First-principles data

Task: estimate the G0W0+BSE result for hexagonal La2O3 (shear strain of +2.4% between the [0001] and [11-20] directions) (remark: doubtful).
Answer: binding energy of the lowest direct exciton 0.531 eV and refractive index at 589 nm with excitons 2.176
As measured, unstrained La2O3 (P-3m1) has a refractive index of 2.03 (at 589 nm).

Q: What does PET-OMat-S (machine-learned potential) give for rhombohedral AlGa4N2As3 [R3m, #160] (remark: without LO-TO splitting)?
A: The highest zone-center phonon is 549 cm-1.

Q: What does r2SCAN meta-GGA give for A15 Cr3Pt [Pm-3n] (at 6 GPa) (remark: without LO-TO splitting)?
A: The highest zone-center phonon is 267 cm-1.

Q: What does HSE06 hybrid DFT give for orthorhombic CuNb5 [Cmmm, #65] (fixed V5Cu cell)?
A: The calculated band gap is 0.0 eV.

Task: estimate the PET-MAD-S 1.6 (machine-learned potential) result for tetragonal K4SSe [P4/mmm, #123].
Answer: lowest optical phonon at the zone centre (negative if imaginary) 77.38 cm⁻¹

Task: estimate the SCAN0 result for monoclinic Ga2In2S5Se [C2, #5] (uniaxially strained by -1.5% along [100]).
Answer: calculated smallest direct gap 2.047 eV

Q: What does r2SCAN meta-GGA give for tetragonal RbAg3S2 [P-4m2, #115] (at p = 0.5 GPa)?
A: The lowest optical phonon at the zone centre (negative if imaginary) is -71.82 cm⁻¹.

Task: estimate the HSE06 hybrid DFT result for ZrSbSe [Immm].
Answer: formation energy -1.1 eV/atom